1. Cs3HSe2O8 phase III, holes in the valence band: HSE06 with spin–orbit coupling (remark: The holes are so heavy that they may hop rather than move in bands, which the calculation assumes) (S²σ/τ)_max at T = 300 K 7.2 ×10¹⁰ W/(m K² s), (S²σ/τ)_max at T = 600 K 7.0 ×10¹⁰ W/(m K² s), (S²σ/τ)_max at T = 900 K 6.4 ×10¹⁰ W/(m K² s)
2. Bi1 Ga1 Ni2 Zr2 (I-42d), CB electrons: HSE06 with spin–orbit coupling (S²σ/τ)_max at T = 300 K 13 ×10¹⁰ W/(m K² s), (S²σ/τ)_max at T = 600 K 32 ×10¹⁰ W/(m K² s), (S²σ/τ)_max at T = 900 K 55 ×10¹⁰ W/(m K² s)
3. Bi1 La3 O4 Se3 (Amm2), holes in the valence band: HSE06 with spin–orbit coupling (S²σ/τ)_max at T = 300 K 48 ×10¹⁰ W/(m K² s), (S²σ/τ)_max at T = 600 K 87 ×10¹⁰ W/(m K² s), (S²σ/τ)_max at T = 900 K 100 ×10¹⁰ W/(m K² s)
4. BC8 silicon, CB electrons: r2SCAN with spin–orbit coupling (remark: The undoped crystal's own electrons and holes change the coefficient by 10 μV/K or more up to 10²⁰ per cm³ at 300 K, up to 10²⁰ at 600 K and up to 10²⁰ at 900 K, and the second set's often at heavier doping and lower temperature too. Those values hang on the overlap, and on giving electrons and holes the same relaxation time. r2SCAN can close a real gap. HSE06 gives these bands no gap) (S²σ/τ)_max at T = 300 K 33 ×10¹⁰ W/(m K² s), (S²σ/τ)_max at T = 600 K 75 ×10¹⁰ W/(m K² s), (S²σ/τ)_max at T = 900 K 100 ×10¹⁰ W/(m K² s)
5. lead orthosilicate (Pb2SiO4) (P-1), holes in the valence band: HSE06 with spin–orbit coupling (S²σ/τ)_max at T = 300 K 7.5 ×10¹⁰ W/(m K² s), (S²σ/τ)_max at T = 600 K 13 ×10¹⁰ W/(m K² s), (S²σ/τ)_max at T = 900 K 15 ×10¹⁰ W/(m K² s)
6. CuScHfS4 (Imma), holes: r2SCAN with spin–orbit coupling (remark: The undoped crystal's own electrons and holes change the coefficient by 10 μV/K or more up to 10¹⁸ per cm³ at 300 K, up to 10¹⁹ at 600 K and up to 10²⁰ at 900 K, and the second set's often at heavier doping and lower temperature too. Those values, of which some even have their sign reversed, hang on the gap, and on giving electrons and holes the same relaxation time. r2SCAN usually makes a gap too narrow. HSE06 gives these bands a gap of 0.89 eV) (S²σ/τ)_max at T = 300 K 11 ×10¹⁰ W/(m K² s), (S²σ/τ)_max at T = 600 K 30 ×10¹⁰ W/(m K² s), (S²σ/τ)_max at T = 900 K 46 ×10¹⁰ W/(m K² s)
7. F7 In3 Si1 (Cm), CB electrons: r2SCAN with spin–orbit coupling (S²σ/τ)_max at T = 300 K 6.6 ×10¹⁰ W/(m K² s), (S²σ/τ)_max at T = 600 K 16 ×10¹⁰ W/(m K² s), (S²σ/τ)_max at T = 900 K 28 ×10¹⁰ W/(m K² s)
8. CdO (Fm-3m), electrons: r2SCAN with spin–orbit coupling (remark: The undoped crystal's own electrons and holes change the coefficient by 10 μV/K or more up to 10¹⁸ per cm³ at 300 K, up to 10¹⁹ at 600 K and up to 10¹⁹ at 900 K, and the second set's often at heavier doping and lower temperature too. Those values hang on the gap, and on giving electrons and holes the same relaxation time. r2SCAN usually makes a gap too narrow. HSE06 gives these bands a gap of 0.88 eV) (S²σ/τ)_max at T = 300 K 1.3 ×10¹⁰ W/(m K² s), (S²σ/τ)_max at T = 600 K 3.2 ×10¹⁰ W/(m K² s), (S²σ/τ)_max at T = 900 K 5.8 ×10¹⁰ W/(m K² s)
9. Li2NiO2 (Immm), electrons: r2SCAN+U with spin–orbit coupling (S²σ/τ)_max at T = 300 K 15 ×10¹⁰ W/(m K² s), (S²σ/τ)_max at T = 600 K 39 ×10¹⁰ W/(m K² s), (S²σ/τ)_max at T = 900 K 55 ×10¹⁰ W/(m K² s)
10. Bi1 Cu1 S4 Sn1 (Imma), holes in the valence band: HSE06 with spin–orbit coupling (S²σ/τ)_max at T = 300 K 18 ×10¹⁰ W/(m K² s), (S²σ/τ)_max at T = 600 K 35 ×10¹⁰ W/(m K² s), (S²σ/τ)_max at T = 900 K 47 ×10¹⁰ W/(m K² s)
11. As1 Ca4 O1 P1 (I4mm), CB electrons: r2SCAN with spin–orbit coupling (S²σ/τ)_max at T = 300 K 2.9 ×10¹⁰ W/(m K² s), (S²σ/τ)_max at T = 600 K 7.8 ×10¹⁰ W/(m K² s), (S²σ/τ)_max at T = 900 K 14 ×10¹⁰ W/(m K² s)
12. matlockite-type samarium oxychloride, CB electrons: hybrid DFT (HSE06) maximum PF/τ at 300 K with a Seebeck coefficient of at least 100 μV/K in magnitude 3.0 ×10¹⁰ W/(m K² s), maximum PF/τ at 600 K with a Seebeck coefficient of at least 100 μV/K in magnitude 8.7 ×10¹⁰ W/(m K² s)